Simulation summary

Compound; Symmetry; System; Functional; Remark; Result
RbAg3O2; P-3m1; -; PBE+D3; -; harmonic average of the effective mass of holes over crystal directions 0.780 m₀
calcium titanium trioxide (CaTiO3); Amm2; -; RPBE; -; harmonic average of the effective mass of holes over crystal directions 1.335 m₀
Li2ZnSnSe4; I-4; -1% biaxial strain in the (001) plane; GLLB-SC; -; harmonic average of the effective mass of holes over crystal directions 0.524 m₀
B3Al3As3Bi2Sb; Cm; -; PBE; -; harmonic average of the effective mass of holes over crystal directions 0.105 m₀
CdZn4Se5; I-4m2; +2.25% shear strain between [110] and [001]; PBEsol; -; harmonic average of the effective mass of holes over crystal directions 0.212 m₀
In2Ga3P5; R3m; (0001) plane strained biaxially by -0.75%; PBEsol; -; "harmonic average of the effective mass of holes over crystal directions 0.189 m₀; elastic strain energy 1.301 meV/atom; mean in-plane normal stress in the tension-positive convention -1.237 GPa"
MgZn2O3; P3m1; -; rev-vdW-DF2; doubtful; harmonic average of the effective mass of holes over crystal directions 0.619 m₀
CdAl2Se2Te2; Ama2; 50% unlike-species pairs, C2 ordering; PW91; -; harmonic average of the effective mass of holes over crystal directions 0.295 m₀
Tl3As5O9; P31m; -; BLYP; doubtful; harmonic average of the effective mass of holes over crystal directions 2.224 m₀
W2S3Se; -; nanosheet, ε = +3% along the shortest lattice translation, zero transverse strain; LDA; doubtful; harmonic average of the effective mass of holes over crystal directions 2.911 m₀
Ba2ZrPbO6; Fm-3m; (111) plane strained biaxially by +0.75%; PBE; -; harmonic average of the effective mass of holes over crystal directions 1.280 m₀
Si3GeO8; C2; -; PBEsol; -; harmonic average of the effective mass of holes over crystal directions 2.381 m₀
SnGeF8; C2/m; -; r2SCAN+rVV10; -; harmonic average of the effective mass of holes over crystal directions 3.276 m₀
Sr2HfPbO6; Pmm2; -; PBEsol; doubtful; harmonic average of the effective mass of holes over crystal directions 1.287 m₀
In4P3As; I-42m; -; PBEsol; -; "harmonic average of the effective mass of holes over crystal directions 0.069 m₀; Hill-averaged shear modulus G_H 30.81 GPa; polycrystalline Young's modulus (Hill) 79.59 GPa; C11 90.19 GPa; C12 50.29 GPa"
lead zirconate titanate 50/50 (Pb2ZrTiO6); P4mm; -; PBE; -; harmonic average of the effective mass of holes over crystal directions 0.529 m₀
CdZnSi2O6; R3; -; GLLB-SC; doubtful; harmonic average of the effective mass of holes over crystal directions 2.098 m₀
KLaTi2O6; Amm2; +2% [100] uniaxial strain; PBEsol; doubtful; harmonic average of the effective mass of holes over crystal directions 1.155 m₀
zirconium disulphide (ZrS2); Pca21; +1.5% [100] uniaxial strain; r2SCAN; -; "harmonic average of the effective mass of holes over crystal directions 0.394 m₀; elastic strain energy 2.130 meV/atom; tension-positive uniaxial stress 2.245 GPa"
Ge5SiN8; Pm; under uniaxial strain of +2% in the [001] direction, other dimensions fixed; PBE; doubtful; "harmonic average of the effective mass of holes over crystal directions 4.591 m₀; elastic strain energy 4.415 meV/atom"
niobium oxydiiodide (NbOI2); -; nanosheet; AM05; doubtful; harmonic average of the effective mass of holes over crystal directions 1.721 m₀
Zn2SSe; P3m1; biaxially strained by +3% in the (11-20) plane, cell otherwise fixed; PBEsol; -; "harmonic average of the effective mass of holes over crystal directions 0.314 m₀; elastic strain energy 16.87 meV/atom; mean in-plane normal stress in the tension-positive convention 4.435 GPa"
WSSe; Cm; (100) plane strained biaxially by -0.8%; PBE+D3(BJ); -; "harmonic average of the effective mass of holes over crystal directions 0.794 m₀; elastic strain energy 2.087 meV/atom; mean in-plane normal stress in the tension-positive convention -2.175 GPa"
In2GaAlS5O; Cm; under uniaxial strain of -3.6% in the [010] direction, other dimensions fixed; PBEsol; doubtful; harmonic average of the effective mass of holes over crystal directions 0.599 m₀
β-YDS; C2/m; under +3.38% shear between [010] and [100]; PBEsol; -; harmonic average of the effective mass of holes over crystal directions 2.608 m₀
LiCaP; P-62m; -; PBEsol; -; harmonic average of the effective mass of holes over crystal directions 0.314 m₀
HfZr3S8; P1; under uniaxial strain of -2.4% in the [100] direction, other dimensions fixed; PBE; -; "harmonic average of the effective mass of holes over crystal directions 0.435 m₀; elastic strain energy 4.471 meV/atom; tension-positive uniaxial stress -2.662 GPa"
BST 50/50 (BaSrTi2O6); I4mm; (001) plane strained biaxially by -2.4%; PBE; doubtful; harmonic average of the effective mass of holes over crystal directions 1.267 m₀
Al2SeS; P-6m2; (0001) plane strained biaxially by +4.5%; PBEsol+D3(BJ); -; "harmonic average of the effective mass of holes over crystal directions 0.372 m₀; elastic strain energy 31.74 meV/atom; mean in-plane normal stress in the tension-positive convention 4.920 GPa"
KLaZr2O6; I-42m; (001) plane strained biaxially by -1.2%; r2SCAN; -; "harmonic average of the effective mass of holes over crystal directions 1.339 m₀; elastic strain energy 4.000 meV/atom; mean in-plane normal stress in the tension-positive convention -3.655 GPa"
Cd3ZnTe2Se2; Amm2; -3.6% [001] uniaxial strain; PBEsol; -; "harmonic average of the effective mass of holes over crystal directions 0.154 m₀; elastic strain energy 3.286 meV/atom; tension-positive uniaxial stress -0.894 GPa"
Pb3HfZr2O9; P3m1; biaxially strained by +3% in the (0001) plane, cell otherwise fixed; PBEsol; doubtful; harmonic average of the effective mass of holes over crystal directions 1.017 m₀